DFT results

Calculations on a bilayer of ZrSSe (Se-Zr-S from the bottom) on PtSe2 in AbC CaB stacking (sites labeled bottom to top, uppercase for anions and lowercase for cations, strained to the same lattice parameter) with rev-vdW-DF2 (remark: not checked against measurements; sensitive to the choice of valence shells) yield a total energy referenced to the AbC AbC stacking order of 105.78 meV per unit cell and a perpendicular distance between facing atomic planes of neighbouring layers of 3.638 angstrom.